At the GGA-PBE level, a sheet of AuHO2 (+1.5% uniaxial strain along a shortest lattice vector) shows a lattice constant b of 4.564 Å, a height between the outermost atoms of 1.109 Å, a shortest distance from H to its first shell of neighbours of 1.070 Å, a longest distance from H to its first shell of neighbours of 1.070 Å and a transverse strain in the plane of -0.512 %.

According to GGA-PBE, In4PAs2Sb in Cm (remark: without LO-TO splitting) has a top optical phonon of 287 cm⁻¹.

According to PET-OMat-S (machine-learned potential), CoPtSi2 in P4/mmm (remark: doubtful: it relaxed to a cell whose proportions differ from the given one's by over 8%; without LO-TO splitting) has a top optical phonon of 402 cm⁻¹.

According to GW (G₀W₀@PBE), In4SeS3 in P3m1 has a computed smallest direct gap of 1.292 eV.